DFT results

1. FrScS<sub>2</sub> [#15]: r²SCAN V/N 37.1 Å^3/atom